compound & functional & result \\
\hline
BN(110) [F4̄3m] with a Hf(101̄0) [P6₃/mmc] overlayer & r2SCAN+rVV10 & minimum atom–atom distance between film and substrate 2.10 Å; potential step due to the interface dipole -1.10 eV \\
MgO(100) [Fm3̄m] with a NbN(101̄2) [P6̄m2] overlayer, fit 2 & r2SCAN+rVV10 & minimum atom–atom distance between film and substrate 2.16 Å; potential step due to the interface dipole 1.99 eV \\
AlAsO₄(011̄2) [P3₁21] with a CaO(100) [Fm3̄m] overlayer & r2SCAN+rVV10 & minimum atom–atom distance between film and substrate 1.78 Å \\
AlP(100) [F4̄3m] with a SiO₂(001) [I4̄2d] overlayer & r2SCAN+rVV10 & minimum atom–atom distance between film and substrate 1.72 Å \\
BaSnO₃(110) [Pm3̄m] with an AuSn(101̄0) [P6₃/mmc] overlayer, fit 2 & r2SCAN+rVV10 & minimum atom–atom distance between film and substrate 2.03 Å; potential step due to the interface dipole -0.124 eV \\
AlN(101̄0) [P6₃mc] with a Sr(101̄1) [P6₃/mmc] overlayer & r2SCAN+rVV10 & minimum atom–atom distance between film and substrate 2.46 Å; potential step due to the interface dipole -1.07 eV \\
CuI(110) [F4̄3m] with a Fe(110) [Im3̄m] overlayer & r2SCAN+rVV10 & minimum atom–atom distance between film and substrate 2.38 Å; potential step due to the interface dipole 1.07 eV \\
MgAl₂O₄(110) [Fd3̄m] with an Au(110) [Fm3̄m] overlayer & r2SCAN+rVV10 & minimum atom–atom distance between film and substrate 2.21 Å; potential step due to the interface dipole 0.354 eV \\